DFT (r2SCAN) predicts that SrAg3Cd2 (P6/mmm, no. 191) has a unscreened plasma energy of free electrons of 6.15 eV, a least unscreened plasma energy over polarisations of 5.18 eV, a lowest plasmon of 4.05 eV, a width of clear window above plasmon of 0.00 eV, a plasmonic quality −ε1/ε2 at 633 nm of 2.1 and a sunlight absorbed by an opaque piece of 23 %.
r²SCAN+rVV10 predicts that Tl4Sc3NpTe8 (R-3m, no. 166) has a mean Bader charge (Tl) of 0.49 e, a mean Bader charge (Sc) of 1.69 e, a mean Bader charge (Np) of 1.62 e and a mean Bader charge (Te) of -1.08 e.
DFT (r2SCAN) gives Y2AgSn (P21/m, no. 11) a sizes of spin moments (with spin-orbit coupling, Y) of 0.16 μB and a net spin moment (with spin-orbit coupling) of 0.85 μB per formula unit.
r²SCAN + SOC gives GaPoBr (Pnnm, no. 58) a valence spin splitting of 0.00 meV, a valence spin splitting coefficient α of 0.00 eV Å, a conduction spin splitting of 0.00 meV and a conduction spin splitting coefficient α of 0.00 eV Å.
r²SCAN + SOC gives Rb6PbCl8 (R-3, no. 148) a r2SCAN gap with the coupling of 4.05 eV.
DFT (r2SCAN) predicts that Cu2ZnIrO6 (R3, no. 146) has a site moments (Ir) of 0.57 μB.
hybrid DFT (HSE06) gives Ca2Te2O7 (Cm, no. 8) a theoretical band gap of 4.37 eV.
DFT (r2SCAN) predicts that Co7Ir (Fm-3m) has an absorption of a small sphere in water (400 to 700 nm) of 13 μm²/μm³ and an absorption of a small sphere in water (700 to 1350 nm) of 3.6 μm²/μm³.
DFT (r2SCAN) predicts that ZrNi3P2 (C2/m, no. 12) has a resistivity times mean free path along worst axis of 28.1 ×10⁻¹⁶ Ω m².
DFT (r2SCAN) gives Na2Au (I4/mcm, no. 140) a unscreened plasma energy of free electrons of 5.92 eV, a least unscreened plasma energy over polarisations of 4.35 eV, a lowest plasmon of 7.38 eV, a plasmonic quality −ε1/ε2 at 633 nm of 3.3, a sunlight absorbed by an opaque piece of 24 % and a daylight through a 10 nm film of 65 %.
DFT (r2SCAN) predicts that Sc4TaCo5 (P4/mmm, no. 123) has an elastic constant (C11) of 225 GPa, an elastic constant (C12) of 70.2 GPa, an elastic constant (C13) of 65.4 GPa, an elastic constant (C33) of 207 GPa, an elastic constant (C44) of 67.1 GPa and an elastic constant (C66) of 70.0 GPa.
DFT (r2SCAN) gives Cu3ZrSe4 (P-43m, no. 215) a nearest neighbours (Cu–Se) of 2.49 Å and a nearest neighbours (Zr–Se) of 2.54 Å.
DFT (r2SCAN) predicts that Li2Cd5O5 (C2/m, no. 12) has a mean Bader basin volume (Li) of 3.2 Å³, a mean Bader basin volume (Cd) of 16.9 Å³ and a mean Bader basin volume (O) of 13.9 Å³.
DFT (r2SCAN) predicts that ScTi3Ru4 (Pmmm) has a mean Bader basin volume (Sc) of 9.4 Å³, a mean Bader basin volume (Ti) of 9.3 Å³ and a mean Bader basin volume (Ru) of 20.4 Å³.
DFT (r2SCAN) predicts that MgAl2TeS6 (C2/c, no. 15) has an electron mass (at 4° from [10−1]) of 0.52 m_e, an electron mass (along b) of 1.8 m_e and an electron mass (at 29° from the normal to the ab plane) of 3.5 m_e.
r²SCAN + SOC predicts that CrS6F2 (C2/m, no. 12) has a magnetic anisotropy constant of 0.41 MJ/m³ and a magnetic anisotropy energy of 0.42 meV per magnetic atom.
r²SCAN+rVV10 predicts that CHKN4O (P21/c, no. 14) has an elastic constant (C46) of 8.3 GPa.
DFT (r2SCAN) predicts that Li2ZnGa (F-43m, no. 216) has a plasma frequency of 7.46 eV, a rms Fermi velocity of 11.6 ×10⁵ m/s and a resistivity times mean free path of 10.4 ×10⁻¹⁶ Ω m².
DFT (r2SCAN) predicts that Na3Ca3AlP4 (P63mc, no. 186) has a gap slope with pressure of -18.2 meV/GPa, a theoretical gap slope with log volume of 0.82 eV, a theoretical least direct gap slope with log volume of 0.82 eV and a hydrostatic bulk modulus of 45.0 GPa.
r²SCAN + SOC predicts that C11H14N2O4S (P21, no. 4) has a r2SCAN gap with the coupling of 3.29 eV.
r²SCAN+rVV10 predicts that YGaI (P-3m1) has a colour CIELAB (L*) of 71, a colour CIELAB (a*) of 2, a colour CIELAB (b*) of 10 and a colour CIELAB (C*) of 11.
DFT (r2SCAN) gives Na2CoSe2 (Ibam, no. 72) a mean Bader basin volume (Na) of 10.1 Å³, a mean Bader basin volume (Co) of 13.5 Å³ and a mean Bader basin volume (Se) of 40.4 Å³.
r²SCAN+rVV10 predicts that Rb2HgSnTe4 (I-42m) has an elastic constant (C11) of 33.6 GPa, an elastic constant (C12) of 12.8 GPa, an elastic constant (C13) of 10.3 GPa, an elastic constant (C33) of 48.4 GPa, an elastic constant (C44) of 10.7 GPa and an elastic constant (C66) of 11.1 GPa.
DFT (r2SCAN) gives Pd4Pt4Te (I4/mmm) a states at the Fermi level per eV per atom of its element (Pd 4d) of 0.68, a states at the Fermi level per eV per atom of its element (Pt 5d) of 1.06, a states at the Fermi level per eV per atom of its element (Te 5s) of 0.086 and a states at the Fermi level per eV per atom of its element (Te 5p) of 0.23.